Calculated properties

| Compound | Space group | System | Functional | Remark | Substitution energy [eV] |
|---|---|---|---|---|---|
| MoS<sub>8</sub>TaW<sub>2</sub> | Cm, no. 8 | P dopant on a S site (site 1 of 8), substituted fraction x = 1/32 | DFT-LDA | doubtful: it includes the strain energy of another functional's geometry | 2.0 |
| Al<sub>3</sub>Ti<sub>8</sub> | C2/m, no. 12 | Zn dopant on an Al site (next to 12 Ti), substituted fraction x = 1/9 | hybrid DFT (HSE06) | - | 0.7 |
| AgBaGaGe<sub>2</sub> | I-4m2, no. 119 | Zn dopant on a Ga site, substituted fraction x = 1/5 | MACE-MPA-0 (machine-learned potential) | - | 0.0 |
| GeTi<sub>2</sub> | P4/nmm, no. 129 | Hf dopant on a Ti site (5-fold site), substituted fraction x = 1/16 | r2SCAN-L | doubtful: it includes the strain energy of another functional's geometry | -0.2 |